DFT results

SnGe2S6 [No. 43] / r2SCAN+rVV10 / density 3.18 g/cc / ΔE vs. competing phases 38 meV per atom / atomisation energy per atom 3.72 eV atom⁻¹
TcSi [No. 221] / r²SCAN / density 8.18 g/cc / atomisation energy per atom 5.89 eV atom⁻¹ / Fermi-level density of states 0.626 per eV per atom [lab value: TcSi (P213): density = 7.848 g/cm³ (X-ray)]
In4Nb7Mo5O24 [No. 8] / r²SCAN / density 5.07 g/cc / ΔE vs. competing phases 211 meV per atom / atomisation energy per atom 5.87 eV atom⁻¹
Ba(O2)4 [No. 88] / r²SCAN / density 2.52 g/cc / atomisation energy per atom 3.41 eV atom⁻¹
BaIrSi [No. 64] / GGA-PBEsol / density 7.73 g/cc / ΔE vs. competing phases 51 meV per atom / Fermi-level density of states 0.42 per eV per atom
InP6N11 [No. 12] / r2SCAN+rVV10 / density 4.00 g/cc / ΔE vs. competing phases -59 meV per atom / atomisation energy per atom 4.81 eV atom⁻¹
Zr2Bi [No. 139] / r2SCAN+rVV10 / density 9.19 g/cc / ΔE vs. competing phases -19 meV per atom / atomisation energy per atom 5.28 eV atom⁻¹ / Fermi-level density of states 0.63 per eV per atom
Zn7Ni8Mn(CN)32 [P-42m] / r²SCAN / density 2.11 g/cc / ΔE vs. competing phases 242 meV per atom / atomisation energy per atom 5.43 eV atom⁻¹